Simulation summary

Q: What does GGA-PBEsol give for ordered BaAg2Ga1.5Al0.5 [C222, No. 21]?
A: The D(E) averaged from about 0.4 eV below to about 0.4 eV above EF is 0.596 states/eV per atom.

Q: What does SevenNet-l3i5 (machine-learned potential) give for a neutral O vacancy (4-fold site) in KBO2 [R-3c] (48-atom cell, from the pure elements)?
A: The formation energy E_f is 5.3 eV.

Q: What does HISS give for As on the S site (As_S) (site 2 of 2) in a sheet of Mo3S2Se4 (16.7% As) (remark: doubtful)?
A: The ionization energy is 5.8 eV.

Q: What does GGA-PBEsol give for vanadium on the Ti site in Ti4O5 [I4/m, No. 87] (1 in 16) (remark: doubtful)?
A: The substitutional energy is 1.7 eV.

Q: What does GGA-PBEsol give for a neutral Ti-on-Ca antisite (Ti_Ca) in Ca6TiO8 [Fm-3m, No. 225] (30-atom cell)?
A: The total magnetic moment per cell is 1.999 μ_B and the maximum local spin moment is 1.140 μ_B.

Task: estimate the DFT-LDA result for the (010) surface of Ir6Zn5Ge [Cmmm] (19.1 Å film).
Answer: WF 5.0 eV

Q: What does GGA-PBEsol give for a MoNi8(100) slab [I4/mmm, No. 139] (3.7 Å film)?
A: The specific surface energy is 2.7 J m-2.

Q: What does HSE give for a WPtCu(100) slab [P4/nmm, No. 129] (6.9 Å film)?
A: The WF is 4.7 eV.